DFT results

La8AgCu2 (space group C2/m); GGA-PBEsol (remark: without LO-TO splitting); ω_max(Γ) 143 cm^-1
Sr5MgIn4 (space group P4/mmm), (110) surface, 8.6 Å film; GGA-PBEsol; workfunction 3.20 eV
TaMoO4 (space group Cmmm), (100)-oriented surface, 10.4 Å thick film; r²SCAN; γ_surf 1.01 J/m²
SiC3O8 (space group C2); mTASK; CBM effective mass 2.19 m_0